KI2Br6 (C2/c) | r²SCAN+rVV10 | calculated band gap with spin-orbit coupling: 0.00 eV
Ge4Te3Se (P2/c) | r²SCAN+rVV10 | gap slope with pressure: -89.7 meV/GPa | calculated gap slope with log volume: 2.98 eV | hydrostatic bulk modulus: 33.2 GPa
Cs2BaCdBr6 (P2_1/c) | r²SCAN+rVV10 | nearest neighbours (Cd–Br): 2.77 Å | nearest neighbours (Ba–Br): 3.14 Å | nearest neighbours (Cs–Br): 3.60 Å
ZrMn3Ni12 (P4/mmm) | DFT (r2SCAN) | mean Bader basin volume (Zr): 11.7 Å³ | mean Bader basin volume (Mn): 10.2 Å³ | mean Bader basin volume (Ni): 11.9 Å³